Simulation summary

| Crystal | Symmetry | Case | Functional | Remark | Smallest nearest-neighbour separation between argon atoms [Å] | Minimum Ar–Ti nearest-neighbor distance [Å] | Minimum Ar–Si nearest-neighbor distance [Å] | Smallest nearest-neighbour separation between titanium atoms [Å] | Minimum Ti–Si nearest-neighbor distance [Å] | Smallest nearest-neighbour separation between silicon atoms [Å] |
|---|---|---|---|---|---|---|---|---|---|---|
| titanium disilicide | #70 | random substitution of silicon by argon, 6.2 defects per 100 lattice sites, i.e. 9% of the Si sublattice | PBEsol | many defects may have changed form on relaxing | 2.65 | 2.31 | 2.68 | 2.84 | 2.42 | 2.32 |